DFT results

[DFT-r2SCAN] 4H-SiC (P63mc), Nb on Si's site, 4H polytype, quasi-cubic (k) Si site, charge +1: off-center displacement of Nb = 0.06 Å